Calculated properties

formula, symmetry, case, theory, electronic density of states near the Fermi level (within about 0.4 eV) [states/eV per atom], elastic strain energy [meV per atom], tension-positive uniaxial stress [GPa]
K3W4O12, Im-3m, -1% uniaxial strain along [001], DFT-PBEsol, 0.172, 1.971, -5.260